Calculated properties

| formula | system | theory | remark | net Mo gain per ALD cycle at a substrate temperature of 100 °C [atoms/nm²] | net Mo gain per ALD cycle at a substrate temperature of 300 °C [atoms/nm²] |
|---|---|---|---|---|---|
| thermal atomic layer deposition of molybdenum on the Mo(110) surface using CpMo(CO)2(η³-C3H5) followed by CH$_{3}$CH$_{2}$I and then H$_{2}$ | doses: 10 Pa for 2 s then 100 Pa for 10 s then 100 Pa for 10 s, with 5 s purges | a mean-field microkinetic model on rev-vdW-DF2 (worse than guessing on published processes) | this model missed its lab check; the precursor already loosens a ligand as it lands; the model has no sink for the precursor's carbon, so any that stays limits growth; no growth of Mo, with solid C favoured; that may be false, as this functional puts deposition too far uphill | 0.00 | 0.00 |